{"formula": "L10 PdCd", "case": "(101) facet, sites: 1", "xc": "RPA, on RPBE's structures", "adsorption energy of H in the RPA [eV]": -0.22}